## Zr2TiCu (space group P42/mmc)
PET-MAD-S 1.6 (machine-learned potential) results
shear modulus (VRH average): 45.28 GPa
Hill Young's modulus EH: 118.7 GPa
elastic stiffness constant C11: 185.2 GPa
elastic stiffness constant C12: 60.64 GPa
elastic stiffness constant C13: 71.36 GPa
elastic stiffness constant C33: 166.6 GPa

## MgGa2S2Te2 (space group C2)
PET-OMAD-S+D3(BJ) (machine-learned potential) results
shear modulus (VRH average): 20.09 GPa
Hill Young's modulus EH: 51.49 GPa
isotropic Poisson ratio (VRH): 0.281
polycrystalline longitudinal sound velocity: 3.806 km s⁻¹
vt (polycrystal): 2.099 km s⁻¹
Debye characteristic temperature from elastic data: 237.8 K

## Cs2RbKCl4 (space group P2/m)
GGA-PBEsol results
shear modulus (VRH average): 7.64 GPa
Hill Young's modulus EH: 19.73 GPa
highest zone-center phonon frequency of the computed cell: 144.2 1/cm
isotropic Poisson ratio (VRH): 0.291
polycrystalline longitudinal sound velocity: 2.935 km s⁻¹
vt (polycrystal): 1.594 km s⁻¹

## TiV2CN2 (space group I4mm)
PET-OMAD-S (machine-learned potential) results
shear modulus (VRH average): 167.7 GPa
Hill Young's modulus EH: 417.5 GPa
elastic stiffness constant C11: 529.0 GPa
elastic stiffness constant C12: 224.7 GPa
elastic stiffness constant C13: 121.9 GPa
elastic stiffness constant C33: 475.3 GPa

## In6N5As (space group P31m)
PET-OMat-S (machine-learned potential) results
shear modulus (VRH average): 45.08 GPa
Hill Young's modulus EH: 117.7 GPa
elastic stiffness constant C11: 166.7 GPa
elastic stiffness constant C12: 73.51 GPa
elastic stiffness constant C13: 61.55 GPa
elastic stiffness constant C33: 183.9 GPa

## HfZr3Zn2N2 (space group Cm)
PET-OMat-S (machine-learned potential) results
shear modulus (VRH average): 73.87 GPa
Hill Young's modulus EH: 184.4 GPa
highest zone-center phonon frequency of the computed cell: 514.6 1/cm
excess enthalpy over a mechanical mixture of R-3m Hf2ZnN and R-3m Zr2ZnN: -0.673 meV per atom
isotropic Poisson ratio (VRH): 0.248
polycrystalline longitudinal sound velocity: 5.291 km s⁻¹

## Ti3N (space group P6322)
HSE results
shear modulus (VRH average): 84.46 GPa
Hill Young's modulus EH: 219.3 GPa
elastic stiffness constant C11: 290.9 GPa
elastic stiffness constant C12: 143.7 GPa
elastic stiffness constant C13: 100.7 GPa
elastic stiffness constant C33: 358.5 GPa

## La2AlPb (space group Amm2)
MACE-MPA-0 (machine-learned potential) results
shear modulus (VRH average): 23.59 GPa
Hill Young's modulus EH: 60.79 GPa
isotropic Poisson ratio (VRH): 0.289
polycrystalline longitudinal sound velocity: 3.433 km s⁻¹
vt (polycrystal): 1.872 km s⁻¹
Debye characteristic temperature from elastic data: 196.7 K

## ReAlSn (space group P4/nmm)
PET-OMAD-S (machine-learned potential) results
shear modulus (VRH average): 103.4 GPa
Hill Young's modulus EH: 255.4 GPa
elastic stiffness constant C11: 278.6 GPa
elastic stiffness constant C12: 114.0 GPa
elastic stiffness constant C13: 109.2 GPa
elastic stiffness constant C33: 231.6 GPa

## Ba2CrSbO6 (space group Fm-3m)
GGA-PBEsol results
shear modulus (VRH average): 104.0 GPa
Hill Young's modulus EH: 256.4 GPa
largest atomic spin magnetic moment: 2.486 μ_B
isotropic Poisson ratio (VRH): 0.232
polycrystalline longitudinal sound velocity: 6.524 km s⁻¹
vt (polycrystal): 3.852 km s⁻¹

## Nb3Mo4 (space group R3m)
MACE-MPA-0 (machine-learned potential) results
shear modulus (VRH average): 80.87 GPa
Hill Young's modulus EH: 220.5 GPa
elastic stiffness constant C11: 382.0 GPa
elastic stiffness constant C12: 206.6 GPa
elastic stiffness constant C13: 232.7 GPa
elastic stiffness constant C33: 313.2 GPa

## Pb3Zn2Se2Te3 (space group Cm)
r²SCAN results
shear modulus (VRH average): 11.26 GPa
Hill Young's modulus EH: 28.98 GPa
highest zone-center phonon frequency of the computed cell: 239.9 1/cm
isotropic Poisson ratio (VRH): 0.287
polycrystalline longitudinal sound velocity: 2.403 km s⁻¹
vt (polycrystal): 1.314 km s⁻¹

## LiCrSe2 (space group R3m)
PET-OMat-S (machine-learned potential) results
shear modulus (VRH average): 12.77 GPa
Hill Young's modulus EH: 35.20 GPa
elastic stiffness constant C11: 95.12 GPa
elastic stiffness constant C12: 30.47 GPa
elastic stiffness constant C13: 22.57 GPa
elastic stiffness constant C33: 93.36 GPa

## In2GaAlSb3P (space group Cm)
GGA-PBEsol results
shear modulus (VRH average): 26.85 GPa
Hill Young's modulus EH: 68.71 GPa
highest zone-center phonon frequency of the computed cell: 322.8 1/cm
isotropic Poisson ratio (VRH): 0.279
theoretical Vickers hardness (Hv, empirical model): 4.054 GPa
polycrystalline longitudinal sound velocity: 4.136 km s⁻¹

## ordered ScGa0.5Al1.5 (space group R-3m)
PET-MAD-S 1.6 (machine-learned potential) results
shear modulus (VRH average): 73.29 GPa
Hill Young's modulus EH: 176.2 GPa
elastic stiffness constant C11: 196.7 GPa
elastic stiffness constant C12: 50.30 GPa
elastic stiffness constant C13: 51.76 GPa
elastic stiffness constant C33: 184.8 GPa

## CaP2 (space group P21/m)
GGA-PBEsol results
shear modulus (VRH average): 29.00 GPa
Hill Young's modulus EH: 74.31 GPa
isotropic Poisson ratio (VRH): 0.281
polycrystalline longitudinal sound velocity: 5.729 km s⁻¹
vt (polycrystal): 3.161 km s⁻¹
Debye characteristic temperature from elastic data: 389.9 K